First-principles data

When HgGa2S4 (I-4) is measured, the smallest direct gap is 2.84 eV (thiogallate, 300 K, optical) and the band gap is 2.84 eV (defect chalcopyrite, 298 K).
Q: What does HSE give for defect chalcopyrite HgGa2S4 (I-4)?
A: The calculated least direct gap is 2.70 eV and the calculated band gap with spin-orbit coupling is 2.68 eV.

Q: What does HSE give for triclinic MnCoCa2Si2O10 (P-1)?
A: The calculated least direct gap is 2.03 eV.